{"compound": "Mg2GaPN4", "space_group": "Pmn2_1", "system": "S-for-N substitution (site 3 of 3), 1 in 16", "method": "HSE06", "calculated largest E_g near the Fermi energy [eV]": 2.976, "calculated highest occupied to lowest unoccupied eigenvalue gap [eV]": 0.000}
{"compound": "Cd3HgTe4", "space_group": "P-4m2", "system": "Se-for-Te substitution (next to 2 Cd and 2 Hg), 25% Se", "method": "HSE06", "calculated largest E_g near the Fermi energy [eV]": 1.015, "calculated highest occupied to lowest unoccupied eigenvalue gap [eV]": 1.015, "experimental value": "Cd0.75Hg0.25Te (alloy, F-43m): optical gap 1.03 eV (film, electrodeposited, annealed at 300 C, optical absorption)"}
{"compound": "Ca2GeP2", "space_group": "Cmc21", "system": "neutral Li interstitial, 30-atom cell", "method": "HSE06", "calculated largest E_g near the Fermi energy [eV]": 0.606, "calculated highest occupied to lowest unoccupied eigenvalue gap [eV]": 0.000}
{"compound": "Cd2SSe", "space_group": "R3m", "system": "neutral O at an interstitial site, 48-atom cell", "method": "LC-ωPBE", "calculated largest E_g near the Fermi energy [eV]": 6.168, "calculated highest occupied to lowest unoccupied eigenvalue gap [eV]": 6.168}